* LuV0.5Mn0.5O3 (Pnma, No. 62), random solid solution: r²SCAN+U mean nearest neighbour distances (V–O) 2.01 Å, mean nearest neighbour distances (Mn–O) 2.04 Å
* Cd0.625Zn0.375GeP2 (I-42d, No. 122), random solid solution: r²SCAN mean nearest neighbour distances (Cd–P) 2.54 Å, mean nearest neighbour distances (Zn–P) 2.40 Å